Within r2SCAN molecular dynamics, the recoil ejection of O from the surface of aluminum (111) (clean starting surface, added oxygen coverage 14.5 nm⁻²) (11.43 eV O recoil perpendicular to and away from the surface, outermost site, 3 O–Al surface bonds, cell area 0.83 nm², 0 K, one run) is found to have an upward displacement of the O atom at 4.69 fs of 0.54 angstrom, an upward displacement of the O atom at 10.04 fs of 1.07 angstrom, an upward displacement of the O atom at 15.58 fs of 1.51 angstrom, an upward displacement of the O atom at 24.03 fs of 2.04 angstrom, an upward displacement of the O atom at 34.04 fs of 2.57 angstrom and an upward displacement of the O atom at 43.59 fs of 3.02 angstrom. Within r2SCAN molecular dynamics, the recoil ejection of O from the surface of clean amorphous Al2O3 surface (single trajectory, O bonded to 3 Al atoms of the slab and 0.71 Å lower than the highest atom, given 12.44 eV of kinetic energy along the outward normal, 1.11 nm² supercell, T = 0 K) (remark: a learned potential made the glass) is found to have an upward displacement of the O atom at 50.77 fs of 3.51 angstrom and an upward displacement of the O atom at 64.24 fs of 4.06 angstrom.